Computed values

compound  symmetry  case  functional  result  measured
orthorhombic lanthanum iron oxide  Imma, #74  (001) biaxial strain, ε = +0.8%  PBEsol+DMFT  largest lasting moment of a d shell in the paramagnet 4.647 μB; largest instantaneous moment of a d shell 4.678 μB  -
trigonal ordered Cd<sub>0.25</sub>Mg<sub>0.5</sub>Zn<sub>0.25</sub>S  P3m1, #156  ordered, space group P3m1, 20% unlike pairs  B3PW91  calculated band gap 3.4 eV  -
MgTiFe4  F-43m  +0.5% uniaxial strain along [111]  DFT-LDA  density of states within about 0.2 eV of the Fermi level 0.779 states/eV per atom; spin polarisation near the Fermi level 3.53 %; largest spin moment on one atom 1.350 μB; magnetocrystalline anisotropy (positive for an easy axis) -0.001 meV/atom; magnetocrystalline anisotropy per volume (positive for an easy axis) -0.009 MJ/m³; orbital moment of the most magnetic element 0.037 μB  -
rhombohedral RbBrF<sub>2</sub>  R-3m, #166  -  DFT (PBEsol)  formation energy -1.8 eV/atom  -
InPbGaF6  P312  -  HSE06 hybrid DFT  onset of strong absorption (10 per μm) 4.386 eV; reflectance at 589 nm 6.903 %; refractive index at 589 nm 1.713; extinction coefficient at 589 nm 0.000; refractive index at 193 nm 1.854; extinction coefficient at 193 nm 0.667  -
cubic vanadium(IV) oxide  Fm-3m, #225  using the WO<sub>2</sub> cell parameters  DFT (PBEsol)  elastic Debye temperature 629.7 K  unstrained VO2 (phase not stated): Debye temperature = 700 K (powder, calorimetric, from heat capacity at 150 K, insulating phase)
Sr2Bi2O2Se3  C2/m  +3% biaxial strain in the (001) plane  r2SCAN0  calculated band gap 2.5 eV  -
α-TiPd  -  -3.6% strain along the [100] axis, no transverse cell relaxation  vdW-DF-cx  density of states within about 0.2 eV of the Fermi level 1.175 states/eV per atom; mean Fermi velocity 2.873 10⁵ m/s  -